Simulation summary

crystal & case & method & remark & result \\
\hline
layer of SiO₂ on top of Si₃N₄ & O vacancy (charge 0; 5.2 Å into the amorphous SiO2 from the interface; nearest its centre are Si at 1.3 Å, Si at 1.4 Å and O at 2.2 Å) in a stack & PBEsol on HSE06 geometries & atoms' shifts narrowly missed their lab check; one small model of the interface & defect-induced initial-state O 1s CLS of a single atom at 2.7 Å from the centre of the defect -0.05 eV; defect-induced initial-state Si 2p CLS of a single atom at 3.2 Å from the centre of the defect -0.02 eV; defect-induced initial-state O 1s CLS of a single atom at 3.3 Å from the centre of the defect -0.09 eV; defect-induced chemical shift of the silicon 2p binding energy (initial state, one atom, lower-valued of 2 environments at 3.7 Å from the defect centre) -0.02 eV; initial-state ΔBE(Si 2p) due to the defect (avg. of 2 atoms, higher ΔBE of 2 site types 3.7 Å from defect center) 0.08 eV; defect-induced initial-state O 1s CLS of a single atom at 3.9 Å from the centre of the defect -0.01 eV \\
the aqueous cleavage of the Si-N bond of Si(NH2)3-NH2 (a cluster model of silicon nitride) by acid hydrolysis with H3O⁺ & 1 further explicit water, etchant at 1 mol/L, associative path & ωB97M-V/SMD//B3LYP-D4 & this method missed its lab check; with so few waters the separated reactants lie too high, so the etchant seems too reactive & G(reactant complex) − G(separated reactants) at 25 °C -49.9 kJ/mol; G(TS1) − G(separated reactants) for Si–O formation at 25 °C -26.7 kJ/mol; relative free energy ΔG of the adduct IM1 at 25 °C (separated reactants taken as zero) -32.9 kJ/mol; relative Gibbs energy of TS2 (2 H transfers, 25 °C, separated reactants = 0) -17.6 kJ/mol; Gibbs free energy of the second intermediate (adduct) relative to the separated reactants at 25 °C -113.0 kJ/mol; ΔG‡ for Si-N bond cleavage via TS3 measured from the separated reactants at 25 °C -80.4 kJ/mol \\